tetragonal Ti<sub>3</sub>YBa<sub>2</sub>O<sub>8</sub> (space group P4/mmm, tetragonal) by PW91 -> density of states within about 0.4 eV of the Fermi energy 0.315 states/eV per atom
orthorhombic CdPbS<sub>2</sub> (space group Pmn2<sub>1</sub>, orthorhombic) by LDA -> calculated band gap E<sub>g</sub> 0.98 eV